* simple cubic silicon: DFT (PBE) density of states within about 0.2 eV of the Fermi level 0.435 states/eV per atom
* Ta3Al5 (P4/mmm): revTPSS density of states within about 0.2 eV of the Fermi level 0.426 states/eV per atom
* TaVCN (Pmm2), -0.75% axial strain in the [100] direction: rSCAN density of states within about 0.2 eV of the Fermi level 0.639 states/eV per atom
* AuInNCl (R3m): LAK (remark: doubtful) density of states within about 0.2 eV of the Fermi level 0.071 states/eV per atom